* Mg3In4Sn4 in C2/m: r2SCAN absorption cross section per unit volume of a small sphere in water from 400 to 700 nm 8.0 μm²/μm³, absorption cross section per unit volume of a small sphere in water from 700 to 1350 nm 1.7 μm²/μm³